Calculated properties

We ran DFT (LDA) on Ti₂TaNbSe₈ (Cm) (remark: doubtful: it includes the strain energy of another functional's geometry) and found that its excess enthalpy over a mechanical mixture of C2/m TiNbSe₄ and C2/m TiTaSe₄ is -0.628 meV atom⁻¹.
We ran DFT (LDA) on the (10-10) surface of Ti3Nb3Ge2Si (P-62m) (17.7 Å film) and found that its work function is 4.36 eV.